| Compound | Case | Method | Remark | ⁶⁷Zn isotropic hyperfine parameter A_iso [MHz] | ⁶⁷Zn hyperfine principal value (smallest in magnitude) [MHz] | ⁶⁷Zn hyperfine principal value (intermediate in magnitude) [MHz] | Largest-magnitude principal value of the ⁶⁷Zn hyperfine tensor [MHz] |
|---|---|---|---|---|---|---|---|
| a-InGaZnO4 | Zn atom (neighbours O at 1.89, 1.99, 2.01 and 2.02 Å; nearest metal Zn at 2.86 Å; 6.54 Å from the defect) at an O vacancy holding one H (charge 0; as H on metal; the missing O was bonded to 2 In and 1 Ga; nearest metals Ga at 2.1 Å, Ga at 2.3 Å, In at 2.5 Å, In at 2.7 Å and In at 3.4 Å) | r²SCAN | not checked against measurements; a learned potential made the glass; it may ionize in a larger cell; the isotropic part lacks core polarization; this form is never the stable one in HSE06 | 32.3 | 31.4 | 31.7 | 33.9 |
| a-In-Zn-O (cation ratio In:Zn = 1:2) | Zn atom (neighbours O at 1.95, 1.97, 2.02 and 2.03 Å; H at 1.68 Å; nearest metal Zn at 2.84 Å; 1.68 Å from the defect) at interstitial H (charge 0; as H on metal; nearest metals Zn at 1.7 Å, In at 2.4 Å, Zn at 2.8 Å, In at 2.9 Å and Zn at 3.1 Å) | LAK on r2SCAN geometries | a learned potential made the glass; the structure isn't a minimum in HSE06; the isotropic part lacks core polarization; this form is never the stable one in HSE06 | -67.4 | -42.4 | -69.2 | -90.7 |
| amorphous 3:1:2 indium-gallium-zinc oxide | Zn atom (neighbours O at 1.94, 2.01, 2.02 and 2.15 Å; nearest metal In at 3.02 Å; 2.1 Å from the defect) at an O vacancy (charge +1; the missing O was bonded to 1 In, 2 Ga and 1 Zn; nearest metals In at 1.8 Å, Ga at 2.1 Å, Zn at 2.1 Å, Ga at 2.2 Å and In at 3.8 Å) | HSE06 on r2SCAN geometries | not checked against measurements; a learned potential made the glass; it may ionize in a larger cell; the isotropic part lacks core polarization; this form is never the stable one in HSE06 | 15.9 | 14.7 | 15.2 | 17.8 |
| a-Ga-Zn-O (cation ratio Ga:Zn = 1:5) | Zn atom (neighbours O at 1.86, 1.88 and 1.92 Å; nearest metal Ga at 2.72 Å; 2.29 Å from the defect) at an O vacancy (charge +1; the missing O was bonded to 1 Ga and 3 Zn; nearest metals Ga at 1.8 Å, Zn at 2.3 Å, Zn at 2.3 Å, Zn at 2.4 Å and Zn at 3.5 Å) | HSE06 on r2SCAN geometries | not checked against measurements; a learned potential made the glass; the isotropic part lacks core polarization; this form is never the stable one in HSE06 | -1.0 | -3.8 | -4.2 | 5.0 |
| amorphous 1:2:1 indium-gallium-zinc oxide | Zn atom (neighbours O at 1.87, 1.91 and 2.01 Å; nearest metal Ga at 3.11 Å; 2.41 Å from the defect) at an O vacancy (charge +1; the missing O was bonded to 1 In, 2 Ga and 1 Zn; nearest metals Ga at 1.8 Å, In at 2.4 Å, Ga at 2.4 Å, Zn at 2.4 Å and Ga at 3.5 Å) | LAK on r2SCAN geometries | not checked against measurements; a learned potential made the glass; the isotropic part lacks core polarization; this form is never the stable one in HSE06 | 6.1 | 3.5 | 4.6 | 10.2 |
| amorphous In-Ga-Zn oxide (In:Ga:Zn = 1:1:2) | Zn atom (neighbours O at 1.87, 1.90 and 1.96 Å; nearest metal In at 2.80 Å; 2.21 Å from the defect) at an O vacancy holding one H (charge 0; as H on metal; the missing O was bonded to 2 Ga and 1 Zn; nearest metals In at 1.9 Å, Zn at 2.2 Å, Ga at 2.7 Å, In at 3.0 Å and Ga at 3.1 Å) | r²SCAN | not checked against measurements; a learned potential made the glass; it may ionize in a larger cell; the isotropic part lacks core polarization; this form is never the stable one in HSE06 | 54.4 | 48.6 | 50.3 | 64.2 |
| amorphous 1:3:6 indium-gallium-zinc oxide | Zn atom (neighbours O at 1.95, 1.97, 2.03 and 2.12 Å; H at 2.11 Å; nearest metal Zn at 2.91 Å; 2.11 Å from the defect) at interstitial H (charge 0; as H on metal; nearest metals Zn at 1.8 Å, Zn at 1.8 Å, Zn at 2.1 Å, Zn at 2.4 Å and Ga at 3.0 Å) | r²SCAN | a learned potential made the glass; the structure isn't a minimum in HSE06; the isotropic part lacks core polarization; this form is never the stable one in HSE06 | -9.8 | -6.8 | -10.2 | -12.3 |
| amorphous 1:1:4 indium-gallium-zinc oxide | Zn atom (neighbours O at 1.97, 2.01, 2.03 and 2.12 Å; nearest metal Zn at 2.90 Å; 2.29 Å from the defect) at an O vacancy (charge +1; the missing O was bonded to 2 In and 2 Zn; nearest metals In at 1.7 Å, Zn at 2.0 Å, Zn at 2.3 Å, Ga at 3.0 Å and In at 3.1 Å) | r²SCAN | not checked against measurements; a learned potential made the glass; the isotropic part lacks core polarization; this form is never the stable one in HSE06 | 40.9 | 37.7 | 39.8 | 45.3 |
| amorphous Ga-Zn oxide (Ga:Zn = 1:1) | Zn atom (neighbours O at 1.90, 1.98 and 1.99 Å; nearest metal Zn at 2.91 Å; 1.93 Å from the defect) with the most spin in its sphere at an O vacancy (charge +1; the missing O was bonded to 1 Ga and 2 Zn; nearest metals Ga at 1.6 Å, Zn at 1.9 Å, Zn at 1.9 Å, Zn at 3.4 Å and Zn at 3.5 Å) | HSE06 on r2SCAN geometries | not checked against measurements; a learned potential made the glass; the isotropic part lacks core polarization; this form is never the stable one in HSE06 | 244 | 233 | 237 | 263 |
| a-Ga-Zn-O (cation ratio Ga:Zn = 1:2) | Zn atom (neighbours O at 1.88, 1.94, 1.97 and 2.01 Å; nearest metal Ga at 2.98 Å; 5.96 Å from the defect) at an O vacancy holding one H (charge 0; as H on metal; the missing O was bonded to 4 Zn; nearest metals Zn at 1.7 Å, Zn at 2.0 Å, Zn at 2.3 Å, Zn at 2.7 Å and Zn at 3.2 Å) | r²SCAN | not checked against measurements; a learned potential made the glass; it may ionize in a larger cell; the isotropic part lacks core polarization; this form is never the stable one in HSE06 | 15.1 | 13.7 | 14.3 | 17.2 |
| amorphous 2:1:3 indium-gallium-zinc oxide | Zn atom (neighbours O at 1.91, 1.97, 1.97 and 2.07 Å; nearest metal Zn at 2.78 Å; 2.85 Å from the defect) at interstitial H (charge 0; as H on metal; nearest metals Zn at 1.7 Å, In at 2.0 Å, Zn at 2.8 Å, Zn at 2.9 Å and Zn at 3.0 Å) | LAK on r2SCAN geometries | a learned potential made the glass; the structure isn't a minimum in HSE06; the isotropic part lacks core polarization; this form is never the stable one in HSE06 | -6.7 | -6.4 | -6.5 | -7.2 |
| amorphous In-Zn oxide (In:Zn = 1:3) | Zn atom (neighbours O at 1.95, 1.96, 2.04 and 2.25 Å; nearest metal Zn at 2.64 Å; 1.75 Å from the defect) at an O vacancy (charge +1; the missing O was bonded to 2 In and 1 Zn; nearest metals Zn at 1.8 Å, In at 2.2 Å, In at 2.3 Å, Zn at 3.2 Å and Zn at 3.3 Å) | r²SCAN | not checked against measurements; a learned potential made the glass; it may ionize in a larger cell; the isotropic part lacks core polarization; this form is never the stable one in HSE06 | 11.1 | 6.7 | 10.3 | 16.4 |
| amorphous 1:3:2 indium-gallium-zinc oxide | Zn atom (neighbours O at 1.89, 1.90 and 1.94 Å; nearest metal Zn at 2.94 Å; 1.88 Å from the defect) at an O vacancy (charge +1; the missing O was bonded to 1 In, 1 Ga and 2 Zn; nearest metals Ga at 1.6 Å, Zn at 1.9 Å, Zn at 2.3 Å, In at 2.7 Å and Ga at 3.5 Å) | r²SCAN | not checked against measurements; a learned potential made the glass; the isotropic part lacks core polarization; this form is never the stable one in HSE06 | 20.1 | 12.2 | 16.6 | 31.5 |
| a-In-Zn-O (cation ratio In:Zn = 1:1) | Zn atom (neighbours O at 1.89, 2.00, 2.05 and 2.06 Å; nearest metal In at 2.77 Å; 2.06 Å from the defect) at an O vacancy (charge +1; the missing O was bonded to 2 In and 1 Zn; nearest metals In at 2.0 Å, Zn at 2.1 Å, In at 2.3 Å, In at 3.1 Å and Zn at 3.8 Å) | LAK on r2SCAN geometries | not checked against measurements; a learned potential made the glass; it may ionize in a larger cell; the isotropic part lacks core polarization; this form is never the stable one in HSE06 | -3.6 | -1.2 | -3.4 | -6.2 |
| amorphous 2:3:1 indium-gallium-zinc oxide | Zn atom (neighbours O at 1.96, 1.98, 2.11 and 2.15 Å; nearest metal Ga at 3.11 Å; 2.25 Å from the defect) at an O vacancy (charge +1; the missing O was bonded to 1 In, 1 Ga and 1 Zn; nearest metals In at 1.9 Å, Zn at 2.3 Å, Ga at 2.6 Å, In at 3.0 Å and In at 3.2 Å) | HSE06 on r2SCAN geometries | not checked against measurements; a learned potential made the glass; the isotropic part lacks core polarization; this form is never the stable one in HSE06 | 10.1 | 8.9 | 9.7 | 11.9 |
| a-In-Zn-O (cation ratio In:Zn = 1:5) | Zn atom (neighbours O at 1.97, 1.99 and 2.01 Å; H at 1.67 Å; nearest metal Zn at 3.00 Å; 1.67 Å from the defect) at interstitial H (charge 0; as H on metal; nearest metals Zn at 1.7 Å, Zn at 1.7 Å, In at 2.8 Å, Zn at 3.0 Å and In at 3.0 Å) | r²SCAN | a learned potential made the glass; the structure isn't a minimum in HSE06; the isotropic part lacks core polarization; this form is never the stable one in HSE06 | -19.4 | -12.1 | -19.6 | -26.4 |
| a-Ga-Zn-O (cation ratio Ga:Zn = 2:1) | Zn atom (neighbours O at 1.82 and 1.97 Å; nearest metal Ga at 2.58 Å; 1.52 Å from the defect) with the most spin in its sphere at an O vacancy (charge +1; the missing O was bonded to 1 Ga and 2 Zn; nearest metals Zn at 1.5 Å, Ga at 2.0 Å, Zn at 2.8 Å, Ga at 3.0 Å and Zn at 3.1 Å) | HSE06 on r2SCAN geometries | not checked against measurements; a learned potential made the glass; the isotropic part lacks core polarization; this form is never the stable one in HSE06 | 399 | 384 | 391 | 423 |
| amorphous 5:1:3 indium-gallium-zinc oxide | Zn atom (neighbours O at 1.94, 2.00, 2.02 and 2.21 Å; H at 1.69 Å; nearest metal In at 2.91 Å; 1.69 Å from the defect) at interstitial H (charge 0; as H on metal; nearest metals Zn at 1.7 Å, In at 2.2 Å, Zn at 2.6 Å, Ga at 3.0 Å and Ga at 3.2 Å) | HSE06 on r2SCAN geometries | a learned potential made the glass; the structure isn't a minimum in HSE06; the isotropic part lacks core polarization; this form is never the stable one in HSE06 | -44.6 | -23.4 | -49.5 | -60.9 |
| amorphous 5:1:6 indium-gallium-zinc oxide | Zn atom (neighbours O at 1.92, 1.94 and 1.99 Å; H at 1.79 Å; nearest metal Ga at 3.06 Å; 1.79 Å from the defect) at interstitial H (charge 0; as H on metal; nearest metals Zn at 1.7 Å, Zn at 1.8 Å, Ga at 2.9 Å, In at 3.0 Å and Zn at 3.1 Å) | LAK on r2SCAN geometries | a learned potential made the glass; the structure isn't a minimum in HSE06; the isotropic part lacks core polarization; this form is never the stable one in HSE06 | -36.9 | -27.8 | -33.0 | -49.8 |
| a-In-Zn-O (cation ratio In:Zn = 5:1) | Zn atom (neighbours O at 1.97, 2.02, 2.07 and 2.08 Å; H at 1.70 Å; nearest metal Zn at 2.76 Å; 1.7 Å from the defect) at an O vacancy holding two H (charge +1; as two H on metals; the missing O was bonded to 3 In; nearest metals In at 2.1 Å, In at 2.1 Å, In at 2.2 Å, Zn at 3.3 Å and Zn at 3.4 Å) | LAK on r2SCAN geometries | a learned potential made the glass; the structure isn't a minimum in HSE06; the isotropic part lacks core polarization; this form is never the stable one in HSE06 | -57.1 | -46.3 | -48.8 | -76.2 |